r2SCAN run on Au (Fm-3m) finished: bulk modulus B_0 = 154 GPa [observed: bulk modulus = 166 GPa (approximate)]